ZnO [P63mc], Al on Zn's site at the threading mixed (a+c) dislocation, Burgers vector 1/3⟨11-23⟩, line along [0001], glide plane (1-100), lowest core structure found, one defect per 10.4 Å of line by r2SCAN -> dNN(Al) at the dislocation core, q = +1 1.74 Å, Löwdin atomic charge of Al at the dislocation core (defect charge state +1) 1.04 e, separation between the most favourable binding site and the centre of the dislocation core in charge state +1 4.3 Å, percentage excess in Voronoi volume, in the pristine core, at its preferred site in charge state +1 -6.5 %
niobium [Im-3m], Al_Nb at the 1/2⟨111⟩ screw dislocation, Burgers vector 1/2⟨111⟩, line along ⟨111⟩, one defect per 8.5 Å of line by PBEsol -> shortest interatomic distance to Al at the core 2.74 Å, Löwdin charge on Al at the dislocation core -0.58 e, distance of the lowest-energy site from the dislocation core centre 3.2 Å, Voronoi excess volume of its most favourable core site before segregation 0.8 %